Al(Me-amd)I* + I* formation from Al(Me-amd)I2* on the Al/Sc-terminated (111) facet of Al3Sc, Me-amd: N,N'-dimethylacetamidinate
functional: harmonic transition-state theory on optB88-vdW//rev-vdW-DF2
remark: the same calculation in rev-vdW-DF2 missed its lab check on barriers; an adsorbate has partly split
lg(k_fwd/s⁻¹) at 200 °C: 11.6
lg(k_fwd/s⁻¹) at 300 °C: 11.7
lg(k_fwd/s⁻¹) at 400 °C: 11.8

interstitial H in amorphous In2O3
functional: DD-PBE0
remark: a learned potential made the glass; not checked against measurements; leaves out levels buried in the valence band; some of its traps are shallow in r2SCAN, and may ionise in a larger cell
standard deviation over sites of the filled Kohn-Sham defect level (charge -1, as a hydroxyl beside two trapped electrons): 0.33 eV

c-boron nitride, O interstitial, N_defect = 1E+20 cm-3, zero defect charge
functional: PBEsol (partly with r²SCAN force constants) + T-matrix and Boltzmann transport
remark: the same calculation in r2SCAN missed its lab check; from a small supercell, whose images affect the defect strongly
lattice thermal conductivity at room temperature with defect scattering from force-constant changes only (defect mass neglected): 483 W m-1 K-1

amorphous multicomponent oxide with In, Ga and Zn cations in a mole ratio of 2:1:1, O atom (bonded to 1 In, 1 Ga and 1 Zn; 2.77 Å from the defect) at an O vacancy holding one H (charge +1; as H on metal; the missing O was bonded to 1 In and 2 Ga; nearest metals In at 1.9 Å, Ga at 2.4 Å, Ga at 2.7 Å, Zn at 3.2 Å and Zn at 3.3 Å)
functional: LAK on r²SCAN geometries
remark: such values missed their lab check; a learned potential made the glass
¹⁷O quadrupole coupling C_Q (eQV_zz/h): 4.66 MHz

substitutional S on Ru sites at the RuAl(110)/3C-SiC(111) interface (Si-terminated SiC), interfacial solute density of one atom per 1.64 nm², 13:20 surface cells in coincidence at 16.1°, SiC side strained by 0.8% and -1.3%
functional: GGA-PBEsol
remark: the same calculation in r2SCAN missed its lab check; an idealized interface, with no sites tried inside the SiC; includes a transfer of charge that parted faces wouldn't have
Rice-Wang change in work of separation per solute atom, solute on the SiC fracture surface (negative if embrittling): -2.51 eV

Ti grown pseudomorphically on Re(0001)
functional: GGA-PBEsol
remark: the same calculation in r2SCAN+rVV10 missed its lab check on wetting
ΔE per atom for adding monolayer 1 from unstrained bulk metal (< 0 for wetting): -0.34 eV
per-atom energy of added monolayer 2 with the unstrained bulk metal as zero: 0.10 eV
per-atom energy of added monolayer 3 with the unstrained bulk metal as zero: 0.11 eV
γ(1 ML/substrate) − γ(bare substrate), with μ_metal = E_bulk: -0.84 J/m2
mean adatom binding energy in the first ML, gas-phase atom reference (positive = bound): 6.17 eV
energy per atom to bury the first monolayer beneath the top substrate layer: 0.11 eV

NiGa5 (I4/mcm, tetragonal), DFT-r2SCAN optimised crystal structure
functional: r²SCAN + Boltzmann transport with a constant mean free path
remark: this method missed its lab check; the mean Hall coefficient's sign depends on the scattering that is assumed; the bands' parts of the mean Hall coefficient nearly cancel, so unequal scattering could change even its sign; so anisotropic that a polycrystal's value can lie far from the mean
ordinary low-field Hall coefficient R_H for B ∥ a at 295 K (negative for electrons): 0.337 ×10⁻¹⁰ m³/C
R_H (ordinary, B → 0, B ∥ c, T = 295 K, negative if electron-like): -5.42 ×10⁻¹⁰ m³/C
ordinary Hall coefficient R_0 in the weak-field limit at 295 K, averaged over directions (negative for electron-like carriers): -1.58 ×10⁻¹⁰ m³/C

H/Si(110) at a coverage of one H on every top-layer Si atom, etch step (*Si)SiF3 + HF(g) + NH3(g) → *SiH + NH3(g) + SiF4(g) (HF breaking the last Si-Si back bond, with NH3 as the proton's relay; once the site has reacted with 2 HF), supercell cross-section 1.25 nm²
functional: r²SCAN+rVV10
remark: its k-points omit Γ, so the gap may be too wide
highest occupied orbital energy of the initial slab on the absolute vacuum scale: -5.54 eV
pre-reaction lowest unoccupied energy level of the slab with respect to vacuum: -3.48 eV

Al-substituted polar orthorhombic Hf0.5Zr0.5O2 with Al on 6.25% of cation sites and 1.56% of the O sites vacant to compensate it, film orientation (111), biaxial strain +1%, alloy model: one Hf15Zr15Al2O63 SQS, domain state: single, tensor axes: 1 = long axis, 3 = P direction from the fluorite reference
functional: r²SCAN
remark: not checked against measurements
stress-form piezoelectric constant (e33): -1.25 C/m²
stress-form piezoelectric constant (e31): -2.51 C/m²
stress-form piezoelectric constant (e32): -1.82 C/m²
stress-form piezoelectric constant (e15): -0.47 C/m²
stress-form piezoelectric constant (e24): 0.91 C/m²

As–I pair (neutral atoms, isolated), ΔE = E_pair − ΣE_atom, lowest electronic state identified
functional: scalar-relativistic ωB97M-V
remark: not checked against measurements
interatomic potential at 1.3 Å: 60.54 eV
interatomic potential at 1.4 Å: 40.55 eV
interatomic potential at 1.5 Å: 26.67 eV
interatomic potential at 1.6 Å: 17.02 eV
interatomic potential at 1.8 Å: 5.755 eV
interatomic potential at 2 Å: 0.605 eV

gas-phase reaction WOBr4 + SiH4 → W(O)HBr3 + SiH3Br
functional: CCSD(T)//PBE0-D3(BJ)
remark: not checked against measurements
ΔH^‡ at 298 K for one step, referenced to isolated reactants: 70.7 kJ mol⁻¹

the reaction SiCl2F* → SiCl2* + F* on Si-terminated NiSi2(111)
functional: harmonic transition-state theory on optB88-vdW//rev-vdW-DF2
remark: the same calculation in rev-vdW-DF2 missed its lab check on barriers
lg(k_fwd/s⁻¹) at 200 °C: 0.7
lg(k_fwd/s⁻¹) at 300 °C: 2.7
lg(k_fwd/s⁻¹) at 400 °C: 4.2
log10 k_b (s⁻¹ per site, unit coverages) at 300 °C: 4.1

rock-salt magnesium monoxide, Fe substituting for Mg, 1 × 10^20 defects per cm^3, each with charge +1 and 5 unpaired electrons, no phonon scattering by free carriers
functional: PBEsol (partly with r²SCAN force constants) + T-matrix and Boltzmann transport
remark: the same calculation in r2SCAN missed its lab check on dopants that give free carriers; the defect's scattering is probably a little low; leaves out scattering by the defect's spin or reorientation
κ_lat at room temperature with boundary scattering (L = 20 nm): 17.8 W m-1 K-1
κ_lat at room temperature with boundary scattering (L = 100 nm): 28.0 W m-1 K-1
κ_lat at room temperature with boundary scattering (L = 1000 nm): 37.1 W m-1 K-1

gaseous HfCpCl3⁻, doublet, anion of: trichloro(cyclopentadienyl)hafnium
functional: ωB97X-D3(BJ)
smallest angle between the Hf–Cl and Hf–Cp vectors: 112 deg
maximum Cl–Hf–Cp angle: 125 deg

gaseous SnH3(CF3), name: trihydrido(trifluoromethyl)tin
functional: ωB97X-D3(BJ)
r(Sn-H) (center to ligand): 1.694 Å
Sn-C internuclear distance: 2.191 Å
θ(C–Sn–H): 107 deg
θ(H–Sn–H): 112 deg

Cu(100) + 7.9 O/nm² (adsorbed on the bare surface), removal of one surface atom as Cu(g), 1.01 nm^2 surface supercell
functional: r²SCAN+rVV10
remark: not checked against measurements; an upper bound
E_rem, lowest value among the sites found, any ligands sourced from the surface: 4.15 eV

pristine tungsten (100) surface, one impact of a neutral 15 eV He atom, incident along the normal, on a line that passes 0.70 Å from W at the top and 1.64 Å from W 1.5 Å below the top, slab at 0 K
functional: r²SCAN molecular dynamics
remark: not checked against measurements; one trajectory, not a mean
number of slab bonds that remain broken: 0.00

the aqueous cleavage of the Y-O bond of YCl2(H2O)-OY(OH)2(H2O) (a cluster model of Y2O3) by HCl, 3 further explicit waters, etchant at 1 mol/L, its parts already together, a path on which the metal first binds the new group
functional: PBE0-D3(BJ)/SMD//B3LYP-D4
remark: this method missed its lab check; includes the metal's uptake of water; the metal may hold too few waters; forms with a further bridge, which can be much lower, were left out
ΔG of the product complex vs. separated reactants (25 °C): -79.8 kJ mol⁻¹

an isolated pair of neutral Ne and Zr atoms, lowest electronic state found, relative to the separate atoms
functional: scalar-relativistic ωB97M-V
remark: not checked against measurements
interatomic potential at 0.5 Å: 830.3 eV
interatomic potential at 0.6 Å: 472.7 eV
interatomic potential at 0.7 Å: 271.2 eV
interatomic potential at 0.8 Å: 162.3 eV
interatomic potential at 0.9 Å: 101.9 eV
interatomic potential at 1 Å: 66.59 eV

Cu2O(100) slab with 5.6 bridge-bonded OH per nm² (native Cu oxide model), reaction O-H* + TiCl4 → O-TiCl3* + HCl, supercell area 1.43 nm², p_gas = 10 Pa
functional: transition-state theory on HSE06-D3(BJ)//r²SCAN+rVV10
remark: r2SCAN+rVV10 missed its lab check on sticking probabilities; other bonds change too; with estimated vibrations
log10 of the rate constant of the reverse reaction in s⁻¹ at 250 °C: 3.3

hydroxylated m-ZrO2(-111) slab with 4.5 bridge-bonded OH per nm² of surface, C atom (in C3H7Cl2Si; bonded to 2 H, C and Si) of reacted Si(nPr)Cl3 (split into C3H7Cl2Si (on O and Zr) and Cl (on Zr)), coverage = 0.75/nm2
functional: r²SCAN on r²SCAN+rVV10 geometries
remark: other products may be lower
ground-state Bader charge of C: -0.65 e
final-state partial charge on C from Bader analysis, including the charge of the core hole: -1.34 e
screening electrons gained by the adsorbate with the core hole (Bader count, which overstates charge transfer): 0.16

underdense amorphous InGaZnO4 of density 5.24 g/cm³, O atom (neighbours Ga at 1.85 Å (which has 4 O), In at 2.07 Å (5 O), Zn at 2.07 Å (5 O)), defect-free, melt-quenched sample 2, broadened by 1 eV, energy scale aligned to the experimental peak of ZnO
functional: r²SCAN with a full core hole
remark: such values missed their lab check; a learned potential made the glass
X-ray absorption onset E_onset at the O K edge (0.25 Mb criterion): 531.78 eV
spectral centroid E_c of the oxygen K-edge absorption in the range 528 to 548 eV: 538.53 eV
O K-edge absorption peak energy (single peak): 535.1 eV

tungstia (WO3) (P21/c, monoclinic), Ti substituting for W
functional: r²SCAN
remark: this charge state isn't settled
distance between Ti and its nearest neighbor O in the +2 charge state: 1.78 Å
displacement of Ti from the lattice site in charge state +2: 0.62 Å
distance between Ti and its nearest neighbor O in the +1 charge state: 1.80 Å
displacement of Ti from the lattice site in charge state +1: 0.47 Å
distance between Ti and its nearest neighbor O in the -2 charge state: 1.77 Å
displacement of Ti from the lattice site in charge state -2: 0.06 Å

α-cristobalite SiO2(101) terminated by 4.9 non-geminal single silanol groups per nm², reaction O-TaCl4* + AlMe3 → O-TaMeCl3* + AlMe2Cl (ligand swap with a co-reactant; following O-H* + TaCl5 → O-TaCl4* + HCl; the grafted Ta is bonded to one O and one OH of the surface), periodic surface cell, 1.63 nm²
functional: transition-state theory on RPBE//r²SCAN+rVV10
remark: not checked against measurements; the products lie above the transition state
log₁₀ of the first-order rate constant for reaction from the adsorbed state, in s⁻¹, at 100 °C: 8.5
log₁₀ of the first-order rate constant for reaction from the adsorbed state, in s⁻¹, at 200 °C: 9.3
log₁₀ of the first-order rate constant for reaction from the adsorbed state, in s⁻¹, at 300 °C: 9.7
log₁₀ of the first-order rate constant for reaction from the adsorbed state, in s⁻¹, at 400 °C: 10.1